Task: estimate the DFT-r2SCAN result for Ir2Ba3H12 (P-3m1).
Answer: highest phonon frequency 2059 cm-1, mean phonon frequency 812 cm-1, Debye temperature of the mean phonon frequency 1558 K, widest phonon gap 680 cm-1, zero point energy 151.0 meV/atom and isochoric specific heat at 298 K 0.251 J/(g K)

Q: What does DFT-r2SCAN give for Sc3SiSe2 (C2/c)?
A: The highest phonon frequency is 351 cm-1, the mean phonon frequency is 196 cm-1, the Debye temperature of the mean phonon frequency is 376 K, the widest phonon gap is 66 cm-1, the zero point energy is 36.4 meV/atom and the isochoric specific heat at 298 K is 0.429 J/(g K).

Task: estimate the DFT-r2SCAN result for La4Cu4O4SeS3 (P4mm).
Answer: highest phonon frequency 555 cm-1, highest longitudinal phonon frequency at gamma 555 cm-1, mean phonon frequency 202 cm-1, Debye temperature of the mean phonon frequency 387 K, widest phonon gap 8 cm-1 and zero point energy 37.5 meV/atom

Task: estimate the DFT-r2SCAN result for Mn2ZnS4 (Fd-3m).
Answer: highest phonon frequency 372 cm-1, mean phonon frequency 201 cm-1, Debye temperature of the mean phonon frequency 386 K, widest phonon gap 10 cm-1, zero point energy 37.4 meV/atom and isochoric specific heat at 298 K 0.527 J/(g K)

Task: estimate the DFT-r2SCAN result for Sc3GeN (P4/mbm).
Answer: highest phonon frequency 513 cm-1, mean phonon frequency 249 cm-1, Debye temperature of the mean phonon frequency 478 K, widest phonon gap 44 cm-1, zero point energy 46.4 meV/atom and isochoric specific heat at 298 K 0.489 J/(g K)

Q: What does DFT-r2SCAN give for Sn5O10P2 (P-1)?
A: The highest phonon frequency is 1107 cm-1, the highest longitudinal phonon frequency at gamma is 1107 cm-1, the mean phonon frequency is 383 cm-1, the Debye temperature of the mean phonon frequency is 735 K, the widest phonon gap is 303 cm-1 and the zero point energy is 71.3 meV/atom.

Task: estimate the DFT-r2SCAN result for ZrPdKF7 (Pnna).
Answer: highest phonon frequency 588 cm-1, mean phonon frequency 250 cm-1, Debye temperature of the mean phonon frequency 480 K, widest phonon gap 0 cm-1, zero point energy 46.6 meV/atom and isochoric specific heat at 298 K 0.582 J/(g K)

Q: What does DFT-r2SCAN give for GaAuS2 (Cc)?
A: The highest phonon frequency is 404 cm-1, the highest longitudinal phonon frequency at gamma is 401 cm-1, the mean phonon frequency is 199 cm-1, the Debye temperature of the mean phonon frequency is 381 K, the widest phonon gap is 57 cm-1 and the zero point energy is 37.0 meV/atom.

Task: estimate the r²SCAN+rVV10 result for MnV2Se4S2 (R3m).
Answer: highest phonon frequency 357 cm-1, mean phonon frequency 198 cm-1, Debye temperature of the mean phonon frequency 379 K, widest phonon gap 0 cm-1, zero point energy 36.8 meV/atom and isochoric specific heat at 298 K 0.384 J/(g K)

Q: What does r²SCAN+rVV10 give for GST (Cm) (remark: has imaginary modes; may be too low, without LO-TO splitting)?
A: The highest phonon frequency is 176 cm-1.

Task: estimate the DFT-r2SCAN result for BaLu2O4 (Fd-3m).
Answer: highest phonon frequency 593 cm-1, mean phonon frequency 273 cm-1, Debye temperature of the mean phonon frequency 523 K, widest phonon gap 42 cm-1, zero point energy 50.7 meV/atom and isochoric specific heat at 298 K 0.267 J/(g K)

Q: What does DFT-r2SCAN give for ordered Mg0.25Zn0.75S (Pm)?
A: The highest phonon frequency is 406 cm-1, the highest longitudinal phonon frequency at gamma is 400 cm-1, the mean phonon frequency is 222 cm-1, the Debye temperature of the mean phonon frequency is 425 K, the widest phonon gap is 9 cm-1 and the zero point energy is 41.2 meV/atom.

Q: What does r²SCAN+rVV10 give for MnMg2Se3 (Imm2)?
A: The highest phonon frequency is 329 cm-1, the highest longitudinal phonon frequency at gamma is 329 cm-1, the mean phonon frequency is 179 cm-1, the Debye temperature of the mean phonon frequency is 344 K, the widest phonon gap is 39 cm-1 and the zero point energy is 33.3 meV/atom.

Q: What does DFT-r2SCAN give for Sc2ZnS4 thiospinel?
A: The highest phonon frequency is 404 cm-1, the highest longitudinal phonon frequency at gamma is 400 cm-1, the mean phonon frequency is 222 cm-1, the Debye temperature of the mean phonon frequency is 426 K, the widest phonon gap is 0 cm-1 and the zero point energy is 41.3 meV/atom.

Q: What does r²SCAN+U give for ZnNi2O3(O2) (C2/m) (remark: has imaginary modes; may be too low, without LO-TO splitting)?
A: The highest phonon frequency is 1171 cm-1.

Task: estimate the DFT-r2SCAN result for stannite copper manganese tin sulfide (I-42m) (remark: may be too low, without LO-TO splitting).
Answer: highest phonon frequency 351 cm-1

Task: estimate the DFT-r2SCAN result for ZnBaSi3O8 (P-1).
Answer: highest phonon frequency 1178 cm-1, highest longitudinal phonon frequency at gamma 1178 cm-1, mean phonon frequency 469 cm-1, Debye temperature of the mean phonon frequency 899 K, widest phonon gap 132 cm-1 and zero point energy 87.2 meV/atom

Task: estimate the DFT-r2SCAN result for Ca5SrO6 (C2/m).
Answer: highest phonon frequency 552 cm-1, highest longitudinal phonon frequency at gamma 552 cm-1, mean phonon frequency 280 cm-1, Debye temperature of the mean phonon frequency 536 K, widest phonon gap 0 cm-1 and zero point energy 52.0 meV/atom

Task: estimate the DFT-r2SCAN result for Bi2Ni4Zr3Sb2 (I-42m).
Answer: highest phonon frequency 252 cm-1, highest longitudinal phonon frequency at gamma 252 cm-1, mean phonon frequency 164 cm-1, Debye temperature of the mean phonon frequency 314 K, widest phonon gap 0 cm-1 and zero point energy 30.4 meV/atom

Q: What does r²SCAN+rVV10 give for PdTl2Cl4 (P4/mmm)?
A: The highest phonon frequency is 327 cm-1, the highest longitudinal phonon frequency at gamma is 326 cm-1, the mean phonon frequency is 131 cm-1, the Debye temperature of the mean phonon frequency is 251 K, the widest phonon gap is 57 cm-1 and the zero point energy is 24.3 meV/atom.

Q: What does DFT-r2SCAN give for Ag2ThP2 (P-3m1)?
A: The highest phonon frequency is 311 cm-1, the mean phonon frequency is 154 cm-1, the Debye temperature of the mean phonon frequency is 296 K, the widest phonon gap is 84 cm-1, the zero point energy is 28.7 meV/atom and the isochoric specific heat at 298 K is 0.231 J/(g K).

Q: What does DFT-r2SCAN give for NbMnSi (P-62m)?
A: The highest phonon frequency is 442 cm-1, the mean phonon frequency is 252 cm-1, the Debye temperature of the mean phonon frequency is 484 K, the widest phonon gap is 66 cm-1, the zero point energy is 46.9 meV/atom and the isochoric specific heat at 298 K is 0.372 J/(g K).

Task: estimate the DFT-r2SCAN result for Ac4O2S3F2 (P-3m1).
Answer: highest phonon frequency 505 cm-1, highest longitudinal phonon frequency at gamma 505 cm-1, mean phonon frequency 200 cm-1, Debye temperature of the mean phonon frequency 384 K, widest phonon gap 0 cm-1 and zero point energy 37.2 meV/atom

Task: estimate the DFT-r2SCAN result for MnInAlS4 (I-4).
Answer: highest phonon frequency 461 cm-1, highest longitudinal phonon frequency at gamma 460 cm-1, mean phonon frequency 230 cm-1, Debye temperature of the mean phonon frequency 442 K, widest phonon gap 58 cm-1 and zero point energy 42.8 meV/atom